First-principles data

## GeSe2 in P63mc, on the lattice of SnSe2
r2SCAN+rVV10 results
remark: without LO-TO splitting
highest zone-center phonon frequency: 271 cm⁻¹

## Mg2Zr3O8 in C2/m
r2SCAN meta-GGA results
remark: without LO-TO splitting
highest zone-center phonon frequency: 667 cm⁻¹

## AgIn2BiS2 in I-4m2
MACE-MPA-0 (machine-learned potential) results
remark: without LO-TO splitting
highest zone-center phonon frequency: 253 cm⁻¹

## Rb2MgCdF6 in Fm-3m, +2.25% biaxial strain in the (001) plane, other dimensions held
r2SCAN meta-GGA results
remark: without LO-TO splitting
highest zone-center phonon frequency: 465 cm⁻¹

## La2PtPdP2 in P-6m2, +1% biaxial strain in the (0001) plane
DFT (PBEsol) results
remark: without LO-TO splitting
highest zone-center phonon frequency: 275 cm⁻¹

## ordered In0.8Al0.2P0.2As0.8 in Imm2, No. 44, uniaxial [100] strain of +1%
HSE06 hybrid DFT results
remark: without LO-TO splitting
highest zone-center phonon frequency: 354 cm⁻¹

## Al5N2PAs2 in R3m, No. 160
DFT (PBEsol) results
remark: without LO-TO splitting
highest zone-center phonon frequency: 693 cm⁻¹

## Ca2Co2BSi in Immm, No. 71, (100) plane strained biaxially by -3%
PET-OMAD-S (machine-learned potential) results
remark: without LO-TO splitting
highest zone-center phonon frequency: 875 cm⁻¹

## AuRhIn2 in P4/mmm, No. 123
DFT (PBEsol) results
remark: without LO-TO splitting
highest zone-center phonon frequency: 170 cm⁻¹

## AgCu in Pm-3m, No. 221, cell parameters taken from PdCu
PET-OMat-S (machine-learned potential) results
remark: without LO-TO splitting
highest zone-center phonon frequency: 220 cm⁻¹

## SrAsH in P21/m, No. 11, +1.6% (010) biaxial strain, out-of-plane dimension fixed
r2SCAN meta-GGA results
remark: doubtful: the cell may not be fully relaxed; without LO-TO splitting
highest zone-center phonon frequency: 2003 cm⁻¹

## YZn in Cmcm, No. 63
HSE06 hybrid DFT results
remark: without LO-TO splitting
highest zone-center phonon frequency: 181 cm⁻¹

## Y2HfAs3 in P-3m1, No. 164
HSE06 hybrid DFT results
remark: without LO-TO splitting
highest zone-center phonon frequency: 227 cm⁻¹

## ordered In0.2Ga0.2Al0.6P in Imm2, No. 44
GFN1-xTB (tight binding) results
remark: without LO-TO splitting
highest zone-center phonon frequency: 406 cm⁻¹

## GaNbO4 (gallium orthoniobate) in F-43m, No. 216
r2SCAN+D3(BJ) results
remark: without LO-TO splitting
highest zone-center phonon frequency: 1036 cm⁻¹

## RbTaF3 in Pm-3m, -2.25% biaxial strain in the (001) plane, other dimensions held
r2SCAN meta-GGA results
remark: without LO-TO splitting
highest zone-center phonon frequency: 516 cm⁻¹

## Sc3Ru2Al in P4/mmm
PET-OMAD-S (machine-learned potential) results
remark: without LO-TO splitting
highest zone-center phonon frequency: 326 cm⁻¹

## Heusler NbRu2Al, uniaxial [111] strain of +0.5%
r2SCAN meta-GGA results
remark: without LO-TO splitting
highest zone-center phonon frequency: 308 cm⁻¹

## delafossite ScCuO2 in R-3m, -1.6% uniaxial strain along [1-100]
r2SCAN+D3(BJ)-ATM results
remark: without LO-TO splitting
highest zone-center phonon frequency: 709 cm⁻¹

## ordered BiScS0.5Te2.5 in R3m, No. 160
rVV10 results
remark: without LO-TO splitting
highest zone-center phonon frequency: 231 cm⁻¹

## NiCoO2 in R-3m, No. 166
r2SCAN meta-GGA results
remark: doubtful: a missing or small moment may come from starting with too little spin, or none; without LO-TO splitting
highest zone-center phonon frequency: 754 cm⁻¹

## Au3In in Pm-3m, No. 221
SG4 results
remark: without LO-TO splitting
highest zone-center phonon frequency: 142 cm⁻¹

## Cu3Ni3Sn2 in Fmmm, No. 69, (100) plane strained biaxially by -3%
DFT (PBEsol) results
remark: without LO-TO splitting
highest zone-center phonon frequency: 267 cm⁻¹

## D022 tantalum trialuminide, (001) plane strained biaxially by -1%
HISS+SOC results
remark: without LO-TO splitting
highest zone-center phonon frequency: 388 cm⁻¹

## Hf2CS in R-3m
DFT (PBEsol) results
remark: without LO-TO splitting
highest zone-center phonon frequency: 604 cm⁻¹

## KGaPH in P3m1, No. 156
DFT (PBEsol) results
remark: without LO-TO splitting
highest zone-center phonon frequency: 1574 cm⁻¹

## RbCsIn2Se4 in P-6m2
r2SCAN meta-GGA results
remark: without LO-TO splitting
highest zone-center phonon frequency: 207 cm⁻¹

## Ca2MgPAs in Cmc21, No. 36
PET-OMAD-S (machine-learned potential) results
remark: without LO-TO splitting
highest zone-center phonon frequency: 349 cm⁻¹

## Hf2AlN MAX phase
DFT (PBEsol) results
remark: without LO-TO splitting
highest zone-center phonon frequency: 548 cm⁻¹

## Ti2PtCuAl2 in P-6m2, No. 187
DFT (PBEsol) results
remark: without LO-TO splitting
highest zone-center phonon frequency: 361 cm⁻¹

## YPdP in P63/mmc, on the lattice of LaPdP
DFT (PBEsol) results
remark: without LO-TO splitting
highest zone-center phonon frequency: 259 cm⁻¹

## CuBiZrS4 in Imma, No. 74, under an applied pressure of 0.5 GPa
SevenNet-0 (machine-learned potential) results
remark: without LO-TO splitting
highest zone-center phonon frequency: 320 cm⁻¹